Computed values

Pca2₁ Hf₀.₅Zr₀.₅O₂ with Sr on 6.25% and Ta on 12.5% of the cation sites, 0 GPa, Hf₁₃Zr₁₃Ta₄Sr₂O₆₄ quasirandom supercell, single configuration, single domain, 1-axis on the long axis, 3-axis on the polarization vector as defined from cubic fluorite | DFT-r2SCAN (remark: not checked against measurements) | piezoelectric constant e33 -1.22 C/m² | piezoelectric constant e31 -2.51 C/m² | piezoelectric constant e32 -2.01 C/m² | piezoelectric constant e15 -0.26 C/m² | piezoelectric constant e24 0.89 C/m²
wurtzite Zn0.67Mg0.33O with Be on 4.17% of the cation sites, stress-free, one quasi-random Zn30Mg16Be2O48 cell, single domain | DFT-PBEsol (remark: not checked against measurements) | piezoelectric constant e33 1.37 C/m² | piezoelectric constant e31 -0.63 C/m² | piezoelectric constant e15 -0.46 C/m² | piezoelectric constant e31,f of a clamped film -1.36 C/m²